formula & system & theory & remark & result \\
\hline
amorphous TaB$_2$ with one Ta atom replaced by B & unweighted average over sites & RPBE on r2SCAN geometries & not checked against measurements; a learned potential made the glass; some hops differ from the host atom's; sites were chosen for an easy hop of the host's atom & defect-pair binding energy with a neighbouring V_Ta (positive: attractive, negative: repulsive) -0.03 eV \\
free-standing 2H-MoS$_2$ ML with Ru at one Mo site and an H atom adsorbed beside it & - & DFT-HSE06 & such sites, shapes and spins missed their lab check & total magnetic moment (spin only) in charge state -1 0.0 μ_B; separation between the Ru atom and its closest neighbour, S, for q = -1 2.26 Å; Bader charge of the Ru atom in charge state -1 0.48 e; separation between the H atom and its closest neighbour, S, for q = -1 1.36 Å; height of the H atom above the outermost atomic plane (q = -1) 1.09 Å; Bader charge of the H atom in charge state -1 -0.03 e \\